crystal; system; method; remark; result
Ru (0001), bare; "reaction Ru(EtCp)2 → C14H17Ru* + H* (by C-H scission; Ru(EtCp)2 = bis(ethylcyclopentadienyl)ruthenium) at a full inhibitor layer of 1,3-dimethylimidazol-2-ylidene (bound by IMe → C5H7N2* + ½ H2; 3.8 per nm²), less one molecule per cell,, in-plane cell area 1.57 nm²"; r2SCAN+rVV10; -; "reacting C···H separation at the transition state 1.49 angstrom; reacting H···Ru separation at the transition state 1.69 angstrom; reacting C···Ru separation at the transition state 2.20 angstrom"
W (110), bare; "reaction Ru(tmm)(CO)3 → C7H5O3Ru* + H* (by C-H scission; Ru(tmm)(CO)3 = tricarbonyl(trimethylenemethane)ruthenium) at a full inhibitor layer of butanethiol (bound by BuSH → C4H9* + S* + ½ H2; 2.7 per nm²), less one molecule per cell,, in-plane cell area 1.48 nm²"; r2SCAN+rVV10; "other bonds change too; the inhibitors move aside, over an unknown barrier"; "reacting C···H separation at the transition state 1.74 angstrom; reacting H···W separation at the transition state 1.79 angstrom; reacting C···W separation at the transition state 2.13 angstrom"